Simulation summary

1. CHF3 adsorbed on bare C54-TiSi2(001), coverage 0.64 per nm², intact: rev-vdW-DF2 (remark: the thin slab distorts; the surface is metastable, as it has a lower form) shortest bond from adsorbate F to surface Ti 2.33 Å